Simulation summary

When CH$_2$C(CH)CH$_2$(ads) → CH$_2$C(C)CH$_2$(ads) + H(ads) on the Ru(0001) surface is calculated with harmonic transition-state theory on optB88-vdW//rev-vdW-DF2 (remark: the same calculation in rev-vdW-DF2 missed its lab check on barriers), the log10 of the forward rate constant in s⁻¹ (200 °C) is 10.7, the log10 of the forward rate constant in s⁻¹ (300 °C) is 11.2, the log10 of the forward rate constant in s⁻¹ (400 °C) is 11.5 and the log10 of the backward rate constant in s⁻¹ (300 °C, per site at unit coverages) is 8.0.
We ran harmonic transition-state theory on optB88-vdW//rev-vdW-DF2 on the step in which adsorbed MoO$_2$Cl$_2$ and adsorbed Al react to give adsorbed MoO$_2$Cl and adsorbed AlCl on Mo(321) (remark: the same calculation in rev-vdW-DF2 missed its lab check on barriers; the barrier may be too low, as DFT didn't follow the whole path) and found that its log10 of the forward rate constant in s⁻¹ (200 °C, per site at unit coverages) is 6.9, its log10 of the forward rate constant in s⁻¹ (300 °C, per site at unit coverages) is 8.0, its log10 of the forward rate constant in s⁻¹ (400 °C, per site at unit coverages) is 8.8 and its log10 of the backward rate constant in s⁻¹ (300 °C, per site at unit coverages) is 6.0.